Computed values

## Nb₂Co₃Al(101̄0) surface in #194, film thickness 8.4 Å
HSE results
density of electronic states g(E) within roughly 0.2 eV on either side of the Fermi level: 0.611 states/eV per atom

## BaPdCl₄(010) surface in #60, film thickness 18.6 Å
r2SCAN+D3(BJ) results
VBM depth below vacuum: 5.78 eV

## Y₂ScN₃(112̄0) surface in #164, film thickness 10.0 Å
PET-MAD-S 1.6 (machine-learned potential) results
surface energy: 2.29 J/m²

## Rb₂MgCdF₆ in #225, mercury incorporated on the cadmium sublattice (HgCd), 1/4 substitution
HSE results
a-axis lattice constant: 8.531 Å
average distance from the dopant site to its 6 nearest neighbors: 2.286 Å
change in average atomic volume: 1.010 %